SCAN predicts that a 2D sheet of GaSe has an EA of 3.66 eV.

PBEsol+D3(BJ) gives a 2D sheet of Ga2NCl an EA of 3.46 eV.

PBE+D3(BJ) predicts that a sheet of Bi3SbTe6 has an EA of 4.16 eV.

DFT (PBE) predicts that a 2D sheet of ordered W0.5Mo0.5O3 (remark: doubtful) has an EA of 7.80 eV.

HSE06 hybrid DFT predicts that a 2D sheet of Ge2SbScSe5 (+2% biaxial strain in its plane) (remark: doubtful) has an EA of 4.32 eV.

DFT-LDA gives a 2D sheet of ordered GeSe0.5Te0.5 an EA of 3.87 eV.

DFT (PBE) predicts that a 2D sheet of ordered Hf0.5Ti0.5S3 (remark: doubtful) has an EA of 5.18 eV.

revPBE+D3(BJ) gives a 2D sheet of SnCdO2 (remark: doubtful) an EA of 1.83 eV.